DFT results

## V_O–2H complex near the interface of a-SiO$_{2}$ on a-InGaZnO$_{4}$, 6.3 Å into the amorphous InGaZnO4 from interface 2
DFT-HSE06 results
remark: one site in one model; its depth differs with its charge
total spin magnetization in charge state +2: 0.00 μB

## missing O atom with added N near the SiO$_{2}$/Si(001) interface (model 3), 5.6 Å into the amorphous SiO2 from interface 1
DFT-HSE06 results
remark: one site in one model
total spin magnetization in charge state 0: 1 μB
minimum bond length at the N atom (N–Si bond), charge state 0: 1.699 Å
net atomic charge on the N atom from IAO population analysis, charge state 0: -0.80 e
highest Hirshfeld atomic spin density, on N, q = 0: 0.78 μB

## Al vacancy in the near-interface region of Si$_{3}$N$_{4}$ on polar-face Al$_{0.25}$Ga$_{0.75}$N, 5.8 Å into the Al0.25Ga0.75N from interface 1, the metal face, (0001), of Al0.25Ga0.75N against Si3N4, at a site bonded to 4 N
DFT-HSE06 results
remark: one site in one model; the defect moves or rebonds away from this site
total spin magnetization in charge state +4: 1 μB
nearest N–N spacing across the vacancy for q = +4: 1.26 Å
highest Hirshfeld atomic spin density, on N, q = +4: 0.73 μB

## O vacancy near the interface of HfO$_{2}$/SiO$_{2}$ on Si(110), 0.8 Å into the amorphous SiO2 from interface 1, the upper (110) face of Si against SiO2, at a site bonded to 2 Si
DFT-HSE06 results
remark: one site in one model
total spin magnetization in charge state +2: 0.00 μB
nearest Si–Si spacing across the vacancy for q = +2: 4.43 Å